{"compound": "Tl3AmS3", "space_group": "P21/m", "method": "r2SCAN+rVV10", "mean Bader basin volume V_Bader of Tl [Å³]": 34.0, "mean Bader basin volume V_Bader of Am [Å³]": 19.9, "mean Bader basin volume V_Bader of S [Å³]": 27.2}
{"compound": "Sr3Pt7Al2", "space_group": "R-3m", "method": "DFT (r2SCAN)", "mean Bader basin volume V_Bader of Sr [Å³]": 17.3, "mean Bader basin volume V_Bader of Pt [Å³]": 23.9, "mean Bader basin volume V_Bader of Al [Å³]": 5.6}
{"compound": "sodium thiocyanate", "space_group": "Pnma", "method": "DFT (r2SCAN)", "mean Bader basin volume V_Bader of Na [Å³]": 9.3, "mean Bader basin volume V_Bader of C [Å³]": 11.9, "mean Bader basin volume V_Bader of N [Å³]": 22.9, "mean Bader basin volume V_Bader of S [Å³]": 31.1}
{"compound": "Ag2AuAlF6", "space_group": "C2/m", "method": "DFT (r2SCAN)", "mean Bader basin volume V_Bader of Ag [Å³]": 17.6, "mean Bader basin volume V_Bader of Au [Å³]": 20.8, "mean Bader basin volume V_Bader of Al [Å³]": 3.0, "mean Bader basin volume V_Bader of F [Å³]": 12.7}
{"compound": "CeMgPa2O8", "space_group": "I-4m2", "method": "DFT (r2SCAN)", "mean Bader basin volume V_Bader of Ce [Å³]": 14.6, "mean Bader basin volume V_Bader of Mg [Å³]": 5.3, "mean Bader basin volume V_Bader of Pa [Å³]": 14.8, "mean Bader basin volume V_Bader of O [Å³]": 12.7}
{"compound": "Ba2NiRhSn4", "space_group": "Amm2", "method": "DFT (r2SCAN)", "mean Bader basin volume V_Bader of Ba [Å³]": 28.3, "mean Bader basin volume V_Bader of Ni [Å³]": 17.7, "mean Bader basin volume V_Bader of Rh [Å³]": 23.1, "mean Bader basin volume V_Bader of Sn [Å³]": 28.5}
{"compound": "Pd2PtCu", "space_group": "Cmcm", "method": "DFT (r2SCAN)", "mean Bader basin volume V_Bader of Pd [Å³]": 14.7, "mean Bader basin volume V_Bader of Pt [Å³]": 16.5, "mean Bader basin volume V_Bader of Cu [Å³]": 11.1}
{"compound": "RbTiSn2Cl8", "space_group": "P-1", "method": "r2SCAN+U+rVV10", "mean Bader basin volume V_Bader of Rb [Å³]": 28.1, "mean Bader basin volume V_Bader of Ti [Å³]": 9.5, "mean Bader basin volume V_Bader of Sn [Å³]": 24.7, "mean Bader basin volume V_Bader of Cl [Å³]": 30.2}
{"compound": "VPd5Pt4", "space_group": "C2/m", "method": "DFT (r2SCAN)", "mean Bader basin volume V_Bader of V [Å³]": 9.5, "mean Bader basin volume V_Bader of Pd [Å³]": 14.7, "mean Bader basin volume V_Bader of Pt [Å³]": 16.4}
{"compound": "Ca2NiCoO6", "space_group": "I4/m", "method": "r2SCAN+U", "mean Bader basin volume V_Bader of Ca [Å³]": 11.1, "mean Bader basin volume V_Bader of Ni [Å³]": 7.0, "mean Bader basin volume V_Bader of Co [Å³]": 6.6, "mean Bader basin volume V_Bader of O [Å³]": 11.3}
{"compound": "CsLi2(OH)3", "space_group": "P21/m", "method": "DFT (r2SCAN)", "mean Bader basin volume V_Bader of Cs [Å³]": 32.1, "mean Bader basin volume V_Bader of Li [Å³]": 3.1, "mean Bader basin volume V_Bader of O [Å³]": 18.5, "mean Bader basin volume V_Bader of H [Å³]": 2.8}
{"compound": "HfZrCO", "space_group": "R3m", "method": "DFT (r2SCAN)", "mean Bader basin volume V_Bader of Hf [Å³]": 11.6, "mean Bader basin volume V_Bader of Zr [Å³]": 12.3, "mean Bader basin volume V_Bader of C [Å³]": 13.5, "mean Bader basin volume V_Bader of O [Å³]": 12.3}